(11-20)-oriented ordered Mg0.4Zn0.6Se0.8Te0.2 surface [R3m, #160], 8.2 Å thick | HSEsol+SOC | calculated Eg (direct): 2.756 eV